Computed values

GaZn2Pt5 in Pbam
functional: DFT-r2SCAN
zz component of the Zn electric-field-gradient tensor in its principal axis system: 1.90 ×10²¹ V/m²
asymmetry parameter of the electric field gradient at Zn: 0.26
abs(C_Q) for Zn: 5.59 MHz
highest Zn NQR frequency: 1.66 MHz
zz component of the Ga electric-field-gradient tensor in its principal axis system: 5.86 ×10²¹ V/m²
asymmetry parameter of the electric field gradient at Ga: 0.41

AuFe2CsBr8 in C2/m
functional: r2SCAN+U+rVV10
hole effective mass along the b axis: 1.5 mₑ
m_h* (∥ c): 11 mₑ

ScAgTe2 in P-4m2
functional: r2SCAN+rVV10
zz component of the Te electric-field-gradient tensor in its principal axis system: 17.8 ×10²¹ V/m²
asymmetry parameter of the electric field gradient at Te: 0.68

Ag2PdCa4 in R-3m
functional: DFT-r2SCAN
real part of the dielectric function at 633 nm: -8.8
absorptive part ε_2 of the complex permittivity for 633 nm light: 7.9

PuCrCsO6 in Imma
functional: r2SCAN+U
absolute local spin moment on Cr including SOC: 1.71 μB
absolute local spin moment on Pu including SOC: 1.32 μB
net spin moment μ_S from a spin-orbit calculation: 2.96 μB per formula unit

β-LuBO3
functional: GW (G₀W₀@r2SCAN)
calculated E_g (direct): 8.37 eV
quasi-particle pole strength at the valence band top: 0.80
Z_CBM: 0.86
calculated band gap with SOC: 7.93 eV
calculated smallest same-k valence-to-conduction gap with SOC: 8.26 eV

Li3TlTiS4 in P-43m
functional: r2SCAN+rVV10
Bader volume averaged over Li sites: 3.9 Å³
Bader volume averaged over Tl sites: 36.7 Å³
Bader volume averaged over Ti sites: 10.0 Å³
Bader volume averaged over S sites: 41.3 Å³

Co3Rh2Ga8 in Cmmm
functional: DFT-r2SCAN
Bader volume averaged over Co sites: 12.9 Å³
Bader volume averaged over Rh sites: 19.4 Å³
Bader volume averaged over Ga sites: 13.9 Å³

GaK2I3 in Immm
functional: DFT-HSE06
calculated E_g (direct): 3.57 eV
calculated band gap with SOC: 3.42 eV
calculated smallest same-k valence-to-conduction gap with SOC: 3.50 eV

Th(AsO4)Cl in C2/m
functional: r2SCAN shifted to the HSE06 gap
refractive index n along [010] at λ = 589 nm: 1.78
n (E ∥ c, λ = 589 nm): 1.86
n(589 nm) for E ⊥ bc: 1.89

BaCmCl5 in C2/c
functional: r2SCAN+rVV10
zz component of the Ba electric-field-gradient tensor in its principal axis system: 4.46 ×10²¹ V/m²
asymmetry parameter of the electric field gradient at Ba: 0.26
abs(C_Q) for Ba: 25.4 MHz
highest Ba NQR frequency: 12.9 MHz

Cu3Sm3Sb4 in I-43d
functional: DFT-r2SCAN
formation energy: -0.88 eV per atom

PuSb2 in Cmce
functional: r2SCAN+rVV10
calculated band gap: 0.00 eV

C16H8Br4I3S12 in P-1
functional: r2SCAN+rVV10
visible light transmittance of a 10 nm film: 77 %
spectral width of the hyperbolic regime: 0.12 eV
mean imaginary dielectric constant ε₂ due to interband transitions at wavelengths of 800 to 2500 nm: 1.4

Tc3Nb2Ta in P4/mmm
functional: DFT-r2SCAN
resistivity × MFP, worst axis: 14.5 ×10⁻¹⁶ Ω m²

GaHgBr in P3m1
functional: DFT-HSE06
calculated band gap: 0.06 eV